Simulation summary

[PBEsol+DMFT] MoCo2Ni [I-4m2]: maximum PM-phase persistent d-shell moment = 0.464 μB, largest instantaneous d-shell magnetic moment = 1.780 μB, mass enhancement factor = 1.658
[HISS] YMoN₃ (010) [No. 11], slab thickness = 3.6 Å: theoretical minimum direct energy gap = 3.048 eV
[PET-OMat-S (machine-learned potential)] Sc3In2AlN6 [P2/m], neutral In vacancy, 24-atom cell, from the pure elements: formation energy E_f = 3.71 eV
[GGA-PBEsol] Mg3BN3 [P4/mmm], neutral Mg vacancy (4-fold site), 56-atom cell, from the pure elements: formation energy E_f = 4.58 eV
[GGA-PBEsol] NbCo2 [Fd-3m], Au substituting for Nb, 1 in 8: substitutional energy = 0.40 eV
[rev-vdW-DF2] La₂GeI₂ [No. 166], Te on the I site (TeI), 12.5% Te-doped (remark: doubtful: the moment doesn't fit the electron count, so bands are partly filled on this k-mesh): net spin magnetization integrated over the cell = 0.592 μB, maximum site-projected spin moment = 0.094 μB
[r2SCAN+rVV10] B-type Y₂O₃ (001), slab thickness = 5.6 Å: conduction band minimum below the vacuum level = 1.59 eV [lab value: Y2O3 (Ia-3): electron affinity = 1.84 eV]
[r2SCANh] TeSe₂ [No. 5], neutral Te-on-Se antisite (TeSe), simulation box of 24 atoms: theoretical widest band gap in the vicinity of the Fermi level = 1.177 eV, theoretical occupied-unoccupied gap = 1.177 eV